DFT results

Q: What does DFT-PBEsol give for Cl3 Co1 I1 Mn1 [P1] (remark: not the ground state; doubtful)?
A: The hole conductivity effective mass (directional harmonic mean) is 5.939 m0.

Task: estimate the PET-OMat-S (machine-learned potential) result for monoclinic NiPt$_3$Ge$_4$ [Pm].
Answer: G$_{Hill}$ 45.65 GPa, VRH Young's modulus 123.2 GPa, isotropic Poisson ratio (VRH) 0.349, aggregate compressional wave velocity V$_P$ 4.043 km/s, polycrystalline transverse sound velocity 1.946 km/s and Debye temperature from elastic wave velocities 258.0 K

Q: What does WC give for tetragonal InPd$_2$Hf [P4/mmm] (+1.6% biaxial strain in the (001) plane)?
A: The density of electronic states g(E) within roughly 0.2 eV on either side of the Fermi level is 0.552 states/eV per atom and the mean Fermi speed is 3.772 10⁵ m/s.

Q: What does DFT-HSE06 give for trigonal LaSrNaBr$_6$ [P3]?
A: The calculated minimum direct band gap is 5.235 eV.

Task: estimate the MACE-MPA-0 (machine-learned potential) result for PbB2ZrO6 [R-3].
Answer: second-order elastic constant C$_{44}$ 34.49 GPa, isotropic Poisson ratio (VRH) 0.316, aggregate compressional wave velocity V$_P$ 5.440 km/s, polycrystalline transverse sound velocity 2.824 km/s and Debye temperature from elastic wave velocities 401.8 K

Q: What does r2SCAN+rVV10 give for montroydite (HgO) (+1.5% uniaxial strain along [100], other dimensions held)?
A: The energy relative to the unstrained structure is 1.209 meV atom⁻¹ and the uniaxial stress (+ tensile, − compressive) is 1.953 GPa.

Experiment gives unstrained AgGaP2Se6 (α, orthorhombic, Pbca) a band gap of 2.6 eV.
Q: What does mBJ give for AgGaP2Se6 [P-31c] (-1% biaxial strain in the (0001) plane)?
A: The calculated E$_{gap}$ is 1.39 eV.

Task: estimate the PET-OMat-S (machine-learned potential) result for monoclinic Zn$_2$Pd$_3$NiCa$_4$ [C2].
Answer: mean atomic volume 21.2 Å³ per atom

Task: estimate the DFT-r2SCAN result for hexagonal Sn$_2$S [P6$_3$/mmc].
Answer: calculated E$_{gap}$ 0.00 eV

Task: estimate the MACE-MPA-0 (machine-learned potential) result for LaCu7O12 [Im-3].
Answer: mean atomic volume 10.1 Å³ per atom

Q: What does DFT-PBEsol give for orthorhombic Cu$_3$AgRu$_2$ [Amm2]?
A: The mean atomic volume is 13.2 Å³ per atom.

Q: What does DFT-HSE06 give for Li2InGaTe4 [I-42m]?
A: The calculated minimum direct band gap is 1.579 eV.